Within DFT-r2SCAN, the (11-20) surface of AuGaTe in P-3m1, #164 (remark: perhaps lowered by a distortion) is found to have a γ_surf of 0.11 J/m2.
Within r²SCAN+U+rVV10, the (0 2 5) surface of MnFe3O5 in Cmcm, #63 is found to have a γ_surf of 1.28 J/m2.
Within DFT-r2SCAN, the (021) surface of Nb3Mo2Ru in Cmmm is found to have a γ_surf of 2.98 J/m2.
The (0 0 1) surface of AgIn2AsTe2 in I-4m2, #119 was studied in DFT-r2SCAN, where its γ_surf equals 0.21 J/m2.
The (1 1 1) surface of Co2InGe in Fm-3m, #225 was studied in DFT-r2SCAN, where its γ_surf equals 0.87 J/m2.
The (1 0 1) surface of ZrMo2Al4 in I4/mmm, #139 was studied in DFT-r2SCAN, where its γ_surf equals 1.88 J/m2.
The (2 0 1) surface of CaFe2O4-type CdRh2O4 was studied in DFT-r2SCAN (remark: may be polar), where its γ_surf equals 1.60 J/m2.
Within DFT-r2SCAN, the (1 1 0) surface of Heusler LiNi2Sn (NM calculation) is found to have a γ_surf of 1.11 J/m2.
Within DFT-r2SCAN, the (1 1 2) surface of Nb3Cu2 in I4/mmm, #139 is found to have a γ_surf of 2.24 J/m2.
Within DFT-r2SCAN, the (0 0 1) surface of Sr3Au2Zn3 in Cmcm, #63 is found to have a γ_surf of 0.63 J/m2.
Within DFT-r2SCAN, the (3 1 0) surface of HgSc16Ge7Se32 in P-43m, #215 is found to have a γ_surf of 0.50 J/m2.
Within DFT-r2SCAN, the (1 0 0) surface of Zr2S3 in Fddd, #70 is found to have a γ_surf of 0.56 J/m2.
Within r²SCAN+rVV10, the (1 0 1) surface of Sr2SiS4 in P21, #4 is found to have a γ_surf of 0.55 J/m2.
The (2 2 1) surface of calcium tetraboride in P4/mbm, #127 was studied in DFT (LDA), where its γ_surf equals 2.16 J/m2.
Within r²SCAN+rVV10, the (010) surface of Cu15Hg8ReSi8Te24S8 in P1 is found to have a γ_surf of 0.44 J/m2.
The (0 2 1) surface of Cu8In7RhSe8S8 in C2, #5 was studied in DFT-r2SCAN, where its γ_surf equals 0.49 J/m2.
Within DFT-r2SCAN, the (1 0 0) surface of In8W(PF6)7F6 in P-1, #2 is found to have a γ_surf of 0.07 J/m2.
Within DFT-r2SCAN, the (11-22) surface of BaSi4O9 in P-6c2 is found to have a γ_surf of 1.18 J/m2.
The (2 0 1) surface of Mg2MnNb2O8 in C2/c, #15 was studied in DFT-r2SCAN, where its γ_surf equals 1.13 J/m2.
The (1 0 0) surface of ZrTi2Ga5 in I4/mmm, #139 was studied in DFT-r2SCAN, where its γ_surf equals 1.57 J/m2.
The (1 2 -1) surface of SrMg8Cd7Te4Se12 in P1, #1 was studied in DFT-r2SCAN, where its γ_surf equals 0.40 J/m2.
Within DFT-r2SCAN, the (1 0 0) surface of perovskite gadolinium orthogallate is found to have a γ_surf of 1.38 J/m2.
The (0 1 0) surface of marcasite-type ruthenium ditelluride was studied in DFT-r2SCAN, where its γ_surf equals 1.03 J/m2.
Within DFT-r2SCAN, the (11-20) surface of U2Al in P6/mmm, #191 is found to have a γ_surf of 1.34 J/m2.